Simulation summary

crystal, symmetry, case, theory, result, expt.
trigonal Rb2NaCoH6, P-3m1, +3.6% shear strain between [0001] and [1-100], DD-r2SCANH, onset of strong absorption (10 per μm) 8.305 eV; reflectance at 589 nm 4.457 %; refractive index at 589 nm 1.535; extinction coefficient at 589 nm 0.000; refractive index at 193 nm 1.743; extinction coefficient at 193 nm 0.000, -
rhombohedral KBa2O6I, R-3, -, DFT (PBEsol), onset of strong absorption (10 per μm) 4.317 eV; reflectance at 589 nm 11.61 %; refractive index at 589 nm 2.034; extinction coefficient at 589 nm 0.000; refractive index at 193 nm 2.557; extinction coefficient at 193 nm 0.519, -
Ag2AsOF5, Imm2, -, r2SCAN meta-GGA, onset of strong absorption (10 per μm) 5.729 eV; reflectance at 589 nm 5.504 %; refractive index at 589 nm 1.612; extinction coefficient at 589 nm 0.027; refractive index at 193 nm 1.747; extinction coefficient at 193 nm 0.260, -
Ca3Ga3Sn2VO14, P321, on the lattice of Ca3Al3Sn2VO14, DD-r2SCANH, onset of strong absorption (10 per μm) 4.398 eV; reflectance at 589 nm 10.48 %; refractive index at 589 nm 1.957; refractive index at 193 nm 2.158; extinction coefficient at 193 nm 0.440, -
monoclinic AuP3O8, C2/m, -, HSE06 hybrid DFT, onset of strong absorption (10 per μm) 6.953 eV; reflectance at 589 nm 5.312 %; refractive index at 589 nm 1.599; extinction coefficient at 589 nm 0.000; refractive index at 193 nm 1.787; extinction coefficient at 193 nm 0.081, -
tetragonal YAlO2S, P4mm, -, HSE06 hybrid DFT, onset of strong absorption (10 per μm) 5.682 eV; reflectance at 589 nm 12.06 %; refractive index at 589 nm 2.064; extinction coefficient at 589 nm 0.000; refractive index at 193 nm 2.856; extinction coefficient at 193 nm 0.469, -
monoclinic Y2O3, C2/m, at 10 GPa, DFT (PBEsol), onset of strong absorption (10 per μm) 5.014 eV; reflectance at 589 nm 14.02 %; refractive index at 589 nm 2.197; extinction coefficient at 589 nm 0.000; refractive index at 193 nm 2.893; extinction coefficient at 193 nm 0.812, "Y2O3 (B-type, C2/m) at ambient pressure: refractive index 1.97 (at 589 nm, only one index listed)"
BaHfSe3, Amm2, -, SCAN0, onset of strong absorption (10 per μm) 2.568 eV; reflectance at 589 nm 26.59 %; refractive index at 589 nm 3.130; extinction coefficient at 589 nm 0.000; refractive index at 193 nm 1.924; extinction coefficient at 193 nm 1.657, -
ZrSeTe, I212121, +0.5% uniaxial strain along [010], HSE06 hybrid DFT, onset of strong absorption (10 per μm) 2.341 eV; reflectance at 589 nm 26.09 %; refractive index at 589 nm 3.085; extinction coefficient at 589 nm 0.101; refractive index at 193 nm 1.434; extinction coefficient at 193 nm 1.294, -
orthorhombic SrPbHf2O6, Imm2, -1.5% biaxial strain in the (100) plane, DFT (PBEsol), onset of strong absorption (10 per μm) 3.881 eV; reflectance at 589 nm 17.94 %; refractive index at 589 nm 2.470; extinction coefficient at 589 nm 0.000; refractive index at 193 nm 2.408; extinction coefficient at 193 nm 1.861, -
rhombohedral SrAsH, R3m, +1.5% biaxial strain in the (0001) plane, WC, onset of strong absorption (10 per μm) 1.806 eV; reflectance at 589 nm 32.77 %; refractive index at 589 nm 3.463; extinction coefficient at 589 nm 0.828; refractive index at 193 nm 1.493; extinction coefficient at 193 nm 1.927, -
monoclinic Mg2LuSbO6, C2/m, -, HSE06 hybrid DFT, onset of strong absorption (10 per μm) 5.943 eV; reflectance at 589 nm 8.760 %; refractive index at 589 nm 1.841; extinction coefficient at 589 nm 0.000; refractive index at 193 nm 2.236; extinction coefficient at 193 nm 0.376, -
perovskite cadmium titanate, Pnma, -, HSE06 hybrid DFT, onset of strong absorption (10 per μm) 4.051 eV; reflectance at 589 nm 17.52 %; refractive index at 589 nm 2.440; extinction coefficient at 589 nm 0.000; refractive index at 193 nm 1.774; extinction coefficient at 193 nm 1.110, -
In3AsS3, Cm, -, HSE06 hybrid DFT, onset of strong absorption (10 per μm) 3.074 eV; reflectance at 589 nm 20.70 %; refractive index at 589 nm 2.663; extinction coefficient at 589 nm 0.131; refractive index at 193 nm 2.352; extinction coefficient at 193 nm 1.754, -
monoclinic BaCaGeS4, P2_1/m, -, DSH, onset of strong absorption (10 per μm) 5.204 eV; reflectance at 589 nm 13.52 %; refractive index at 589 nm 2.163; extinction coefficient at 589 nm 0.000; refractive index at 193 nm 3.088; extinction coefficient at 193 nm 0.792, -
KAlSe2, I4/mcm, +1.2% biaxial strain in the (001) plane, r2SCAN meta-GGA, onset of strong absorption (10 per μm) 4.400 eV; reflectance at 589 nm 15.18 %; refractive index at 589 nm 2.277; extinction coefficient at 589 nm 0.000; refractive index at 193 nm 2.663; extinction coefficient at 193 nm 1.931, -